First-principles data

When Ag8Au2Sn (space group C2/m) is calculated with DFT-r2SCAN, the absorption cross section per particle volume (C_abs/V) for a small sphere immersed in water, 400 to 700 nm is 28 μm²/μm³ and the absorption cross section per particle volume (C_abs/V) for a small sphere immersed in water, 700 to 1350 nm is 1.8 μm²/μm³.
We ran DFT-r2SCAN on Sc5ZrN6 (space group C2/m) and found that its absorption cross section per particle volume (C_abs/V) for a small sphere immersed in water, 400 to 700 nm is 3.7 μm²/μm³ and its absorption cross section per particle volume (C_abs/V) for a small sphere immersed in water, 700 to 1350 nm is 25 μm²/μm³.
We ran DFT-r2SCAN on Y6C2S (space group C2/m) and found that its absorption cross section per particle volume (C_abs/V) for a small sphere immersed in water, 400 to 700 nm is 22 μm²/μm³ and its absorption cross section per particle volume (C_abs/V) for a small sphere immersed in water, 700 to 1350 nm is 10 μm²/μm³.
We ran DFT-r2SCAN on Mg2Pd5Pt (space group Pbam) and found that its absorption cross section per particle volume (C_abs/V) for a small sphere immersed in water, 400 to 700 nm is 17 μm²/μm³ and its absorption cross section per particle volume (C_abs/V) for a small sphere immersed in water, 700 to 1350 nm is 4.7 μm²/μm³.
When ScMnCu4In2 (space group P4/mmm) is calculated with DFT-r2SCAN, the absorption cross section per particle volume (C_abs/V) for a small sphere immersed in water, 400 to 700 nm is 18 μm²/μm³ and the absorption cross section per particle volume (C_abs/V) for a small sphere immersed in water, 700 to 1350 nm is 5.1 μm²/μm³.
We ran DFT-r2SCAN on ZrNbW14 (space group Cmmm) and found that its absorption cross section per particle volume (C_abs/V) for a small sphere immersed in water, 400 to 700 nm is 11 μm²/μm³ and its absorption cross section per particle volume (C_abs/V) for a small sphere immersed in water, 700 to 1350 nm is 4.1 μm²/μm³.
When BaLaAl4 (space group F-43m) is calculated with DFT-r2SCAN, the absorption cross section per particle volume (C_abs/V) for a small sphere immersed in water, 400 to 700 nm is 15 μm²/μm³ and the absorption cross section per particle volume (C_abs/V) for a small sphere immersed in water, 700 to 1350 nm is 4.2 μm²/μm³.
We ran DFT-r2SCAN on Mn4ZnInC2 (space group P-6m2) and found that its absorption cross section per particle volume (C_abs/V) for a small sphere immersed in water, 400 to 700 nm is 13 μm²/μm³ and its absorption cross section per particle volume (C_abs/V) for a small sphere immersed in water, 700 to 1350 nm is 5.1 μm²/μm³.